{"formula": "Ca4Pt4SiGe3", "sg": "R3", "xc": "r²SCAN", "compression modulus [GPa]": 85}
{"formula": "Sc6GeTe5", "sg": "C2/m", "xc": "LDA", "D(E) averaged from about 0.4 eV below to about 0.4 eV above EF [states/eV per atom]": 0.586}
{"formula": "Ti3V2C5", "sg": "C2/m", "xc": "PET-OMAD-S (machine-learned potential)", "mean atomic volume [Å³ per atom]": 9.4}
{"formula": "Cd3Hg2Te5", "sg": "Cm", "xc": "r²SCAN", "unit-cell edge length a [angstrom]": 15.38, "b-axis lattice constant [angstrom]": 4.647, "lattice constant c [angstrom]": 11.37}
{"formula": "Sc7Co2Se2", "sg": "Imm2", "xc": "PBEsol", "heat of formation [eV/atom]": -0.81}
{"formula": "Zn3Ga2Si3N8", "sg": "Cmm2", "case": "neutral Zn-on-Ga antisite (next to 2 N), 32-atom cell", "xc": "HSE06", "calculated HOMO-LUMO energy gap ΔEHL [eV]": 0.000}
{"formula": "HfSnO4", "sg": "I-4m2", "case": "neutral Hf vacancy, 30-atom cell", "xc": "SCAN", "net spin magnetic moment per cell [μ_B]": 4, "largest local magnetic moment (spin contribution) [μ_B]": 0.688}
{"formula": "Sn2HfSiO6", "sg": "R3", "case": "neutral Hf vacancy, 40-atom cell", "xc": "TASK", "remark": "doubtful: the moment doesn't fit the electron count, so bands are partly filled on this k-mesh", "net spin magnetic moment per cell [μ_B]": 2.444, "largest local magnetic moment (spin contribution) [μ_B]": 0.232}